First-principles data

With r²SCAN, we obtain for a Ga atom (with a share of the trapped electrons; neighbours O at 1.91 and 1.93 Å; nearest metal Zn at 2.57 Å; 2.3 Å from the defect) at an O vacancy holding one H (charge -1; as H on metal; the missing O was bonded to 1 Ga and 3 Zn; nearest metals Zn at 1.8 Å, Zn at 1.9 Å, Ga at 2.3 Å, Zn at 2.4 Å and Zn at 3.3 Å) in amorphous Ga-Zn oxide (Ga:Zn = 1:2) (remark: such values missed their lab check; a learned potential made the glass; metals trap two of the electrons, and in HSE06 such forms are almost never as stable as charge +1; includes a lasting rearrangement of the glass) a C_Q (e²qQ/h) of ⁷¹Ga of 47.9 MHz and a quadrupolar asymmetry parameter η_Q of 0.82. With HSE06 on r2SCAN geometries, we obtain for a Ga atom (with a share of the trapped electrons; neighbours O at 1.86, 1.90, 2.04 and 2.17 Å; nearest metal In at 2.71 Å; 1.86 Å from the defect) at an O vacancy with one H 2.8 Å away (charge -1; as H on metal; the missing O was bonded to 2 In and 2 Ga; the metals nearest to the vacant site are In at 1.8 Å, Ga at 1.9 Å, In at 2.2 Å, Ga at 2.5 Å and Ga at 3.6 Å) in amorphous In-Ga oxide (In:Ga = 2:1) (remark: such values missed their lab check; a learned potential made the glass; metals trap two of the electrons, and in HSE06 such forms are almost never as stable as charge +1; includes a lasting rearrangement of the glass) a C_Q (e²qQ/h) of ⁷¹Ga of -18.7 MHz and a quadrupolar asymmetry parameter η_Q of 0.79.